ZnRhCa (C2/m), substitutional Cd impurity at the Zn site (Cd_Zn), substitution level 1/12; SevenNet-l3i5 (machine-learned potential); ΔE_sub 0.41 eV
V2Te (P4/nmm), substitutional Se impurity at the Te site (Se_Te), substitution level 1/8; r2SCAN (remark: doubtful: it includes the strain energy of another functional's geometry); ΔE_sub -0.95 eV
Au4SiGeO6 (P1); r2SCAN (remark: doubtful: two programs disagree under PBEsol); electron band mass 0.68 m_e
ScAu2AgGa2 (P-3m1), (11-20) surface, 8.9 Å film; r2SCAN; WF 4.40 eV
Pd3Ba8P (R-3m); rev-vdW-DF2; DOS within ~0.4 eV of EF 0.741 states/eV per atom
Cu4PdSb (F-43m), substitutional Pt impurity at the Cu site (Pt_Cu), substitution level 1/16; PBEsol; DOS within ~0.4 eV of EF 0.430 states/eV per atom
Bi2Sb2S3Se3 (Pmc21), sheet, 2 layers; r2SCAN+D3(BJ)+SOC; cleavage energy Ecl 0.51 J/m²
In2Cu2Ni2TiHf (P-4m2), substitutional Tl impurity at the In site (Tl_In) (site 1 of 2), substitution level 1/8; HSE06; DOS within ~0.4 eV of EF 0.326 states/eV per atom
Co2Se3 (R-3c); HSE06; DOS within ~0.4 eV of EF 0.232 states/eV per atom
ZnNi4 (I4/m), (110) face, t_film = 11.7 Å; vdW-DF2; calculated VBM–CBM gap 0.00 eV
InSiTe3 (P-31m), nanosheet, 1 monolayer; GAM; IP 5.09 eV
SrN6 (Fddd), substitutional S impurity at the N site (S_N) (3-fold site), substitution level 1/36; WC (remark: doubtful: it includes the strain energy of another functional's geometry); ΔE_sub 1.29 eV